DFT results

- gaseous Ga(O2CH)2, name: bis(formato)gallium: ωB97M-V without VV10//ωB97X-D3(BJ) (remark: not checked against measurements) electronic contribution to the mean static polarizability 9.46 Å³
- gaseous HfI2, name: hafnium diiodide: ωB97M-V without VV10//ωB97X-D3(BJ) (remark: not checked against measurements; spin-contaminated) electronic contribution to the mean static polarizability 18.4 Å³
- gaseous IrMe(CO)2, name: dicarbonyl(methyl)iridium: ωB97M-V without VV10//ωB97X-D3(BJ) (remark: not checked against measurements) electronic contribution to the mean static polarizability 12.3 Å³
- gaseous SiF3(OSiH3), name: trifluoro(siloxy)silane: ωB97M-V without VV10//ωB97X-D3(BJ) (remark: not checked against measurements) electronic contribution to the mean static polarizability 7.47 Å³
- gaseous AlH2(OiPr), name: dihydrido(isopropoxo)aluminium: ωB97M-V without VV10//ωB97X-D3(BJ) (remark: not checked against measurements) electronic contribution to the mean static polarizability 10.6 Å³
- gaseous TeCl(NEtMe), name: chloro(ethylmethylamido)tellurium: ωB97M-V without VV10//ωB97X-D3(BJ) (remark: not checked against measurements) electronic contribution to the mean static polarizability 15.1 Å³
- gaseous GeMe3, name: trimethylgermanium: ωB97M-V without VV10//ωB97X-D3(BJ) (remark: not checked against measurements) electronic contribution to the mean static polarizability 11.3 Å³
- gaseous ZrCpBr, name: bromo(cyclopentadienyl)zirconium: ωB97M-V without VV10//ωB97X-D3(BJ) (remark: not checked against measurements) electronic contribution to the mean static polarizability 18.7 Å³
- gaseous InMe(OSiMe3), name: methyl(trimethylsiloxo)indium: ωB97M-V without VV10//ωB97X-D3(BJ) (remark: not checked against measurements) electronic contribution to the mean static polarizability 18.8 Å³
- gaseous CoFCl, name: chlorofluorocobalt: ωB97M-V without VV10//ωB97X-D3(BJ) (remark: not checked against measurements) electronic contribution to the mean static polarizability 5.59 Å³
- gaseous SiCl2(NCO), name: dichloro(isocyanato)silicon: ωB97M-V without VV10//ωB97X-D3(BJ) (remark: not checked against measurements) electronic contribution to the mean static polarizability 11.6 Å³
- gaseous Al(OEt), name: ethoxoaluminium: ωB97M-V without VV10//ωB97X-D3(BJ) (remark: not checked against measurements) electronic contribution to the mean static polarizability 10.4 Å³
- gaseous TaH4, name: tantalum tetrahydride: ωB97M-V without VV10//ωB97X-D3(BJ) (remark: not checked against measurements) electronic contribution to the mean static polarizability 7.52 Å³
- gaseous iBu, name: isobutyl radical: ωB97M-V without VV10//ωB97X-D3(BJ) (remark: not checked against measurements) electronic contribution to the mean static polarizability 7.99 Å³
- gaseous Ti(SH)3, name: tris(sulfanyl)titanium: ωB97M-V without VV10//ωB97X-D3(BJ) (remark: not checked against measurements) electronic contribution to the mean static polarizability 15.7 Å³
- gaseous InCl2(dmp), name: dichloro(3-dimethylaminopropyl)indium: ωB97M-V without VV10//ωB97X-D3(BJ) (remark: not checked against measurements) electronic contribution to the mean static polarizability 19.4 Å³
- gaseous Mg(NEtMe)(OH), name: (ethylmethylamido)(hydroxo)magnesium: ωB97M-V without VV10//ωB97X-D3(BJ) (remark: not checked against measurements) electronic contribution to the mean static polarizability 11.1 Å³
- gaseous C2F3I, name: trifluoroiodoethylene: ωB97M-V without VV10//ωB97X-D3(BJ) (remark: not checked against measurements) electronic contribution to the mean static polarizability 9.09 Å³
- gaseous SiH(NEt2)2, name: bis(diethylamido)hydridosilicon: ωB97M-V without VV10//ωB97X-D3(BJ) (remark: not checked against measurements) electronic contribution to the mean static polarizability 22.5 Å³
- gaseous GeBr2I2, name: dibromodiiodogermane: ωB97M-V without VV10//ωB97X-D3(BJ) (remark: not checked against measurements) electronic contribution to the mean static polarizability 21.5 Å³
- gaseous BMe2(OEt), name: ethoxydimethylborane: ωB97M-V without VV10//ωB97X-D3(BJ) (remark: not checked against measurements) electronic contribution to the mean static polarizability 10.5 Å³
- gaseous W(NtBu)2, name: bis(tert-butylimido)tungsten: ωB97M-V without VV10//ωB97X-D3(BJ) (remark: not checked against measurements; spin-contaminated) electronic contribution to the mean static polarizability 26.8 Å³
- gaseous ReS2, name: rhenium disulfide: ωB97M-V without VV10//ωB97X-D3(BJ) (remark: not checked against measurements) electronic contribution to the mean static polarizability 13.2 Å³
- gaseous GaMe3(NMe3), name: trimethyl(trimethylamine)gallium: ωB97M-V without VV10//ωB97X-D3(BJ) (remark: not checked against measurements) electronic contribution to the mean static polarizability 17.3 Å³